First-principles data

When In2Al4Sb3As3 in P3m1 is calculated with DFT (PBEsol) (remark: without LO-TO splitting), the maximum zone-center phonon frequency (no LO-TO splitting) is 334 cm^-1. We ran DFT (LDA) on IrPb2 in Fm-3m and found that its DOS near E_F (about ±0.4 eV) is 0.461 states/eV per atom and its max. Γ phonon freq. (computed cell) is 141.2 cm^-1. When LaNiCuSi in P-6m2 (same cell size and shape as SrNiCuSi) is calculated with SCAN+rVV10, the DOS near E_F (about ±0.2 eV) is 0.715 states/eV per atom. We ran DFT (r2SCAN) on BaMn2Bi2 in I4/mmm (at 0.5 GPa) and found that its volume is 29.6 A^3/atom. We ran BLYP on Na2Bi2O2SSe in P4mm (-1.5% uniaxial strain along [001]) and found that its volume is 20.6 A^3/atom. We ran DFT (r2SCAN) on SnGeSe4 in P-42c and found that its electron band mass is 0.19 m0. When Mn2Pb3Se2Te3 in R3m is calculated with DFT (PBEsol) (remark: not the ground state), the total magnetic moment per atom is 0.98 Bohr magnetons per atom. When AgCuPS4 in I-4 is calculated with DFT (r2SCAN), the lowest optical phonon frequency at Γ (imaginary shown as negative) is 48.92 cm^-1. We ran WC on Au2AgIn in P4/mmm and found that its computed bandgap is 0.00 eV. When CsIrSe2 in P-3m1 is calculated with DFT (r2SCAN) (remark: without LO-TO splitting), the maximum zone-center phonon frequency (no LO-TO splitting) is 210 cm^-1. We ran DFT (r2SCAN) on TiW3 in C2/m and found that its volume is 15.8 A^3/atom. We ran r²SCAN+SOC on TiTaSi in P4/nmm and found that its volume is 16.5 A^3/atom. When WNbC2 in Pmm2 (same cell size and shape as WMoC2) is calculated with WC, the DOS near E_F (about ±0.2 eV) is 0.586 states/eV per atom and the avg. Fermi velocity v_F is 3.901 10⁵ m/s. When RbAgTe in P-6m2 is calculated with DFT (PBEsol), the volume is 33.5 A^3/atom. When ScSb2O4Cl in P4/mmm is calculated with DFT (PBEsol), the volume is 14.3 A^3/atom. When Nb3W in Fm-3m is calculated with DFT (PBEsol), the electrical resistivity at 300 K is 9.4 μΩ-cm.